DFT results

O vacancy defect near the polar-face SiO2/4H-SiC interface, model no. 3, amorphous SiO2 on 4H-SiC(000-1) (C face), interface no. 2, 2.3 Å from the interface into the SiO2, site with 2 Si nearest neighbours / TASK (remark: one site in one model; shallow levels aren't counted) / most stable charge state from the VBM to the CBM of 4H-SiC 0.00 e